{"compound": "LiSbSiO5", "space_group": "No. 15", "method": "HSE06", "theoretical band gap [eV]": 4.83}